{"compound": "OH-terminated amorphous SiO2 (4.1 OH nm⁻²)", "system": "methoxo(methyl)bis(methylcyclopentadienyl)hafnium adsorbed on a full inhibitor layer of acetic acid (bound by AcOH + OH* → C2H3O2* + H2O; 3.4 per nm²), less one molecule per cell,, supercell area 1.45 nm², p_gas = 10 Pa", "method": "transition-state theory on HSE06-D3(BJ)//r²SCAN+rVV10", "remark": "not checked against measurements; one patch of a glass that a learned potential made; the slab has a lower form; with estimated vibrations", "log10(equilibrium coverage) of the molecularly adsorbed species at 250 °C, as a fraction of sites and with reactions neglected": -5.1}